compound, symmetry, system, method, result
CsHSe, R3m, "(11-20) surface, 11.2 Å film", DFT-PBEsol, ionization energy 4.4 eV
monoclinic Al4Ca2LaSi4Y, "C2/m, #12", -, HISS, density of states within about 0.4 eV of the Fermi level 0.314 states/eV per atom